First-principles data

According to PBEsol, Sc$_{3}$PtCu$_{2}$ intermetallic (space group P4/mmm, #123) has a formation energy of -0.59 eV/atom.
According to r2SCAN, Ba$_{2}$CuAs$_{2}$ (barium copper arsenide) (space group Cmc2$_{1}$, #36) has a formation energy of -0.96 eV/atom.